baddeleyite-type hafnium oxide, hydrogen-silicon pair (Hᵢ–Si_Hf), charge -1, C1 symmetry, local vibrational mode: the 3rd highest of 6; PBEsol at r2SCAN's lattice (remark: its lab check passed, but had no case like this); harmonic wavenumber 908 cm-1
isolated Al atom on substrate-free single-layer h-BN with a 21.8° misorientation tilt boundary of pentagons and heptagons having homonuclear B-B bonds; r2SCAN+rVV10 (remark: not checked against measurements); barrier to pass through the sheet from where it lands (from above) 3.09 eV; barrier to pass through the sheet from where it lands (from below) 2.84 eV
aqueous cleavage of the Si-N bond of Si(OSi(OH)3)(OH)2-NHSiH3 (a cluster model of nitride with silica on it) by OH⁻, 3 additional explicit H₂O, etchant at 1 mol L⁻¹, associative reaction path; PBE0-D3(BJ)/SMD//B3LYP-D4 (remark: this method missed its lab check; the change with temperature is unreliable; ωB97M-V's Si-N barriers are far below those from measured etch rates); log10 of the Eyring rate per bond in s⁻¹ (80 °C, 1 mol/L of etchant) 3.6
aqueous cleavage of the Si-O bond of Si(C3H7)(OH)2-OSiH3 (a cluster model of a low-k film or a silane's monolayer) by HF2⁻, 3 additional explicit H₂O, etchant at 1 mol L⁻¹, associative reaction path; ωB97M-V/SMD//B3LYP-D4 (remark: this method missed its lab check); electronic energy of the reactant complex relative to the separated reactants -52.6 kJ/mol; electronic energy of the first transition state relative to the separated reactants (Si-F forms) -15.3 kJ/mol; electronic energy of the intermediate relative to the separated reactants (adduct) -22.9 kJ/mol; electronic energy of the second transition state relative to the separated reactants (Si-O breaks and H transfer) -16.8 kJ/mol; electronic energy of the product complex relative to the separated reactants -53.8 kJ/mol
(La, W)-codoped t-HfO₂ (P42/nmc) with dopants on 12.5% and 6.25% of cation sites, respectively, fully relaxed, single Hf₂₆La₄W₂O₆₄ SQS; r2SCAN (remark: not checked against measurements; the tetragonal cell is distorted, and is tetragonal only on average); calculated band gap (counting any defect levels) 3.42 eV
an extra Al atom in amorphous Nb2O5, charge +3, mean over cells; DD-PBE0 on r2SCAN geometries (remark: not checked against measurements; a learned potential made the glass); barrier to migrate 10 Å from its lowest site 2.06 eV
clean Si(100)-p(2×2) with buckled dimers, C atom (in C3H8N; bonded to 3 H and C) of the adsorbed product of the step Hf(NEtMe)4 → Hf(NEtMe)3* + NEtMe*, adsorbed at a surface density of 0.85 × 10¹⁴ per cm²; HSE06 ΔSCF on r2SCAN+rVV10 geometries (remark: not checked against measurements; the product may have lower forms); core-level C 1s binding-energy shift (relative to C bonded to 3 H and C in gaseous Hf(NEtMe)4) -0.28 eV
2H-WSe2 (space group P63/mmc), Ga on W's site, in the growth that favours it most, with chemical potentials relative to the elements of -1.74 eV for Ga and -1.83 eV for W; r2SCAN+rVV10 with HSE06 band edges (remark: not checked against measurements); formation energy with Fermi level at valence band top (charge +1) 3.75 eV; formation energy with Fermi level at valence band top (charge 0) 3.53 eV; formation energy with Fermi level at valence band top (charge -1) 4.12 eV; formation energy with Fermi level at valence band top (charge -2) 5.19 eV; formation energy with Fermi level at valence band top (charge -3) 6.68 eV; formation energy with Fermi level in mid gap 3.37 eV
InAs (indium arsenide) (space group #186), extrinsic SF on (0001); HSE06 on r2SCAN geometries; step in an electron's potential energy across the fault (going towards the cation face) -0.038 eV
a-SiO₂ with a surface OH coverage of 4.1 per nm², reaction O-H* + RuCp2 → O-Ru(C5H5)* + CpH (RuCp2 = bis(cyclopentadienyl)ruthenium) at a full inhibitor layer of trimethoxy(propyl)silane (bound by Si(nPr)(OMe)3 + H* → SiC5H13O2* + CH4O; 2.8 per nm²), 1.45 nm² slab cell, gas phase at 10 Pa; transition-state theory on optB88-vdW//r2SCAN+rVV10 (remark: not checked against measurements; from a constrained structure, not a true saddle; one patch of a glass that a learned potential made; the slab has a lower form; with estimated vibrations); log10 of the rate constant of the reaction from the adsorbed state in s⁻¹ (250 °C) -41.1
the reaction MoOCl3* → MoCl3* + O* on Si-terminated tetragonal MoSi2(112); rev-vdW-DF2 (remark: the saddle has no imaginary mode on a rigid slab; it probably has a faster way to split); Mo-O distance in the transition state (breaking bond) 2.49 Å; net Bader charge on the adsorbate in the transition state -2.22 e; zero-point correction to the forward barrier -0.01 eV
bond scission of adsorbed CHCHCCH that gives CHCCHC* and H* on iridium (211); harmonic transition-state theory on r2SCAN+rVV10//rev-vdW-DF2 (remark: the same calculation in rev-vdW-DF2 missed its lab check on barriers); log10 of the forward rate constant in s⁻¹ (200 °C) 7.1; log10 of the forward rate constant in s⁻¹ (300 °C) 8.2; log10 of the forward rate constant in s⁻¹ (400 °C) 9.0; log10 of the backward rate constant in s⁻¹ (300 °C, per site at unit coverages) 6.2